Computed values

- AlP (aluminum phosphide) (F-43m, no. 216), temperature: 300, grain: 20: Boltzmann equation in PET-MAD, on a structure that the potential relaxed and DFT didn't average κL at 300 K (MLIP, BTE) 112.78 W/(m K), κph at 300 K along the most thermally conductive direction, from the BTE using a machine learning potential (MLP) 112.78 W/(m K), lattice thermal conductivity along the least conductive direction at 300 K (BTE, machine-learned potential) 112.78 W/(m K), lattice thermal conductivity anisotropy ratio κ_max/κ_min at 300 K (BTE, machine-learned potential) 1.00, directionally averaged lattice thermal conductivity κL of the isotopically pure crystal at 300 K from the phonon BTE with an ML potential 112.78 W/(m K), mean relative phonon linewidth at 300 K (BTE, machine-learning potential) 0.29 % [measured: thermal conductivity 0.9 W/(cm K) (zincblende)]